Computed values

formula & symmetry & case & method & calculated band gap [eV] \\
\hline
Pt-Sn compound Pt$_{5}$Sn & Cmmm & (010) surface plane, 11.9 Å thick film & HSE06 hybrid DFT & 0.00 \\